Simulation summary

When Cs2PdH2 (Pnnm, orthorhombic) is calculated with PET-OMat-S+D3(BJ) (machine-learned potential), the lowest optical phonon at the zone centre (negative if imaginary) is 27.22 cm⁻¹.
We ran SevenNet-l3i5 (machine-learned potential) on Sr2PdIn2Sn4 (I4/mmm, tetragonal) and found that its lowest optical phonon at the zone centre (negative if imaginary) is 12.38 cm⁻¹.
When CaPdCuZn (R3m, rhombohedral) is calculated with DFT-PBEsol, the lowest optical phonon at the zone centre (negative if imaginary) is 83.71 cm⁻¹.
We ran DFT-PBEsol on SrMgPt2Si2 (P-3m1, trigonal) and found that its lowest optical phonon at the zone centre (negative if imaginary) is 72.56 cm⁻¹.
We ran r2SCAN+rVV10 on MnCo2Se6 (C2/m) and found that its lowest optical phonon at the zone centre (negative if imaginary) is 67.23 cm⁻¹.
When VNiGa2 (P4/mmm, tetragonal) is calculated with MACE-MPA-0 (machine-learned potential), the lowest optical phonon at the zone centre (negative if imaginary) is 108.0 cm⁻¹.
We ran PET-OMat-S (machine-learned potential) on CuIn5 (I4/mcm) and found that its lowest optical phonon at the zone centre (negative if imaginary) is 35.21 cm⁻¹.
When MnRhP (Pnma) is calculated with DFT (r2SCAN), the lowest optical phonon at the zone centre (negative if imaginary) is 92.10 cm⁻¹.
We ran DFT-PBEsol on Ti4GeSi (P4/mcc) and found that its lowest optical phonon at the zone centre (negative if imaginary) is 131.2 cm⁻¹.
When Zr8Au (I4/mmm, tetragonal) is calculated with PET-OMAD-S (machine-learned potential) (remark: doubtful: it relaxed to a cell whose proportions differ from the given one's by over 8%), the lowest optical phonon at the zone centre (negative if imaginary) is 67.28 cm⁻¹.
We ran PET-MAD-S 1.6 (machine-learned potential) on CaRhP (I41md, tetragonal) and found that its lowest optical phonon at the zone centre (negative if imaginary) is 99.06 cm⁻¹.
We ran MACE-MPA-0 (machine-learned potential) on MgLu2TiO6 (R-3) and found that its lowest optical phonon at the zone centre (negative if imaginary) is 111.1 cm⁻¹.
When TiAu2Cu (P4/mmm, tetragonal) is calculated with EAM (force field) (remark: doubtful: it relaxed to a cell whose proportions differ from the given one's by over 8%), the lowest optical phonon at the zone centre (negative if imaginary) is 71.16 cm⁻¹.
We ran PET-OMat-S (machine-learned potential) on Co2In3 (P-3m1, trigonal) and found that its lowest optical phonon at the zone centre (negative if imaginary) is 107.0 cm⁻¹.
When In2AlF6 (C2/m, monoclinic) is calculated with SevenNet-l3i5 (machine-learned potential), the lowest optical phonon at the zone centre (negative if imaginary) is 18.03 cm⁻¹.
When HfNb2Si2 (P4/mbm, tetragonal) is calculated with DFT-PBEsol, the lowest optical phonon at the zone centre (negative if imaginary) is 87.19 cm⁻¹.
When MgCd2ZnSe4 (P3m1, trigonal) is calculated with DFT-PBEsol, the lowest optical phonon at the zone centre (negative if imaginary) is 29.13 cm⁻¹.
We ran DFT-PBEsol on NbRhAl2 (P4/mmm, tetragonal) and found that its lowest optical phonon at the zone centre (negative if imaginary) is 142.7 cm⁻¹.
We ran PET-OMat-S (machine-learned potential) on Cu4MnSe4 (I-42m) and found that its lowest optical phonon at the zone centre (negative if imaginary) is 62.99 cm⁻¹.
When PtNi2Ge4 (R-3m, rhombohedral) is calculated with PET-OMat-S (machine-learned potential), the lowest optical phonon at the zone centre (negative if imaginary) is 73.38 cm⁻¹.
When WHg2TlF6 (Immm, orthorhombic) is calculated with PET-MAD-S 1.6 (machine-learned potential), the lowest optical phonon at the zone centre (negative if imaginary) is 22.38 cm⁻¹.
When CaRhBi2 (P4/nmm) is calculated with DFT-PBEsol, the lowest optical phonon at the zone centre (negative if imaginary) is 37.24 cm⁻¹.
When V11Ir (Immm, orthorhombic) is calculated with SevenNet-0 (machine-learned potential), the lowest optical phonon at the zone centre (negative if imaginary) is 57.77 cm⁻¹.
We ran rev-vdW-DF2 on LiYI4 (P2/m, monoclinic) and found that its lowest optical phonon at the zone centre (negative if imaginary) is 44.17 cm⁻¹.
When W7Mo5 (C2/m, monoclinic) is calculated with EAM (force field), the lowest optical phonon at the zone centre (negative if imaginary) is 95.82 cm⁻¹.
We ran MACE-MPA-0 (machine-learned potential) on Hf4TaN4 (I4/m, tetragonal) and found that its lowest optical phonon at the zone centre (negative if imaginary) is 37.33 cm⁻¹.
We ran DFT-PBEsol on Ca6Pt5Ag (Cmmm, orthorhombic) and found that its lowest optical phonon at the zone centre (negative if imaginary) is 21.38 cm⁻¹.
We ran rVV10 on TlCuS (P4/nmm, tetragonal) and found that its lowest optical phonon at the zone centre (negative if imaginary) is 30.97 cm⁻¹.
We ran PET-MAD-S 1.6 (machine-learned potential) on CsSnSb (C2/m, monoclinic) and found that its lowest optical phonon at the zone centre (negative if imaginary) is 35.80 cm⁻¹.
When NbW4Mo2 (Fmm2, orthorhombic) is calculated with DFT-PBEsol, the lowest optical phonon at the zone centre (negative if imaginary) is 51.93 cm⁻¹.
When Zr3Ru2Si4 (C2/m, monoclinic) is calculated with PET-MAD-S 1.6 (machine-learned potential), the lowest optical phonon at the zone centre (negative if imaginary) is 115.1 cm⁻¹.
We ran MACE-MPA-0 (machine-learned potential) on V5Ni (Cmmm, orthorhombic) and found that its lowest optical phonon at the zone centre (negative if imaginary) is 119.1 cm⁻¹.